First-principles data

Task: estimate the HSE06 on r2SCAN geometries result for a Zn atom (bonded to 4 O; to 5 O without the defect; 2.48 Å from the defect) at an O vacancy (charge 0; the missing O was bonded to 1 In and 3 Zn; nearest metals Zn at 1.7 Å, Zn at 1.9 Å, In at 2.0 Å, Zn at 2.5 Å and Ga at 3.5 Å) in amorphous InGaZnO4 (remark: such values missed their lab check; a learned potential made the glass; it may ionize in a larger cell).
Answer: zinc-67 quadrupolar coupling C_Q 29.4 MHz

Q: What does RPBE//r2SCAN+rVV10 give for the etch step (*Ge)2(*GeCl)GeCl + MeOH(g) → (*Ge)2(*GeCl)Ge(OCH3) + HCl(g) (MeOH replacing Cl) on Ge(100)-(2×1), with one Cl on each dimer atom (1.28 nm² cell) (remark: not checked against measurements)?
A: The pre-reaction adsorption energy (negative = favorable) is 0.39 eV, the reaction energy ΔEr (free reactants → free products) is 0.57 eV, the reaction energy before product desorption (relative to isolated reactants) is 0.68 eV and the energy required to desorb the volatile reaction product is -0.10 eV.

Q: What does r2SCAN+rVV10 on rescaled PBEsol geometries give for the (465) surface of Cu (Fm-3m) (unreconstructed, vicinal to (111)) (remark: not checked against measurements)?
A: The surface energy is 2.0 J m-2.
When Cu (Fm-3m) is measured, the mean surface energy is 1.67 J/m² (near melting point).

Q: What does r2SCAN molecular dynamics give for one impact of a neutral 5 eV F atom on clean W(110) (incidence: normal, aim offset: 0.1 Å from the highest W, impact parameters: 0.10 Å (W, top) and 1.48 Å (W, 2.1 Å below top), slab: 0 K, depth origin: highest host atom (negative = above)) (remark: the total energy wasn't well conserved; one trajectory, not a mean)?
A: The E_kin,slab(t = 1.1 fs) is 0.00 eV, the E_kin,slab(t = 8.3 fs) is 0.01 eV, the E_kin,slab(t = 14.9 fs) is 0.05 eV, the E_kin,slab(t = 21.4 fs) is 0.30 eV, the E_kin,slab(t = 26.1 fs) is 1.72 eV and the E_kin,slab(t = 33.5 fs) is 1.59 eV.